Computed values

Formula & Space group & System & Functional & Remark & Result & experiment \\
\hline
HfWSi & #62 & Mo substituting for W, 12.5% Mo & HSE06 & - & DOS within ~0.4 eV of E$_{F}$ 0.308 states/eV per atom & - \\
NbWSSe$_{3}$ & #31 & atomically thin sheet, 1 layer & optB88-vdW & doubtful & vacuum work function 5.77 eV & - \\
vanadium nitride & #109 & - & WC & - & calculated band gap 0.00 eV & VN (NaCl type, Fm-3m): band gap 0 eV (a metal, no gap) \\
MgIrZn$_{2}$(100) & #139 & 5.7 Å film & HISS+SOC & doubtful & DOS within ~0.2 eV of E$_{F}$ 0.348 states/eV per atom & - \\